Computed values

Within r2SCAN on r2SCAN+rVV10 geometries, a (100) slab in vacuum with 6 cation layers cleaved from bulk α-PbO₂-type TiO₂ (space group Pbcn) (top and bottom surfaces each with 1 HF added per 27 Å², Miller indices of the 4.5 × 5.5 × 4.9 Å cell) (remark: not checked against measurements; these methods wrongly put other TiO2 phases below rutile) is found to have an E_rel (refs. bulk P42/mnm rutile and free HF, 0 K) of 63.0 meV per cation and an energy of the parent bulk crystal relative to bulk rutile (P42/mnm) of -19.5 meV per cation.